Calculated properties

PtZr2S3Se3 (R3) was studied in MACE-MPA-0+D3(BJ) (machine-learned potential) (remark: without LO-TO splitting), where its maximum zone-center phonon frequency (no LO-TO splitting) equals 285 cm^-1.
Within r2SCAN+D3(BJ), WSnS2Se2 (R3m) (at 4.5 GPa) is found to have a cell length a of 3.402 angstrom, a unit cell dimension c of 35.51 angstrom, a D_calc of 7.343 g/cc, an average nearest-neighbor distance of 2.524 angstrom, a minimum first-shell distance around Sn of 2.531 angstrom and a maximum first-shell bond length around tin of 2.635 angstrom.